Q: What does r2SCAN+rVV10 give for InAl2Sb3 (space group Cc) (remark: without LO-TO splitting)?
A: The highest optical phonon frequency at Γ is 320 cm^-1.

Task: estimate the HSE06+SOC result for valence-band holes in GaN4PZn2 (space group I-4).
Answer: thermopower at 600 K for a doping level of 1e+18 cm⁻³ 736 μV/K, thermopower at 600 K for a doping level of 1e+19 cm⁻³ 538 μV/K, thermopower at 600 K for a doping level of 1e+20 cm⁻³ 343 μV/K and thermopower at 600 K for a doping level of 1e+21 cm⁻³ 171 μV/K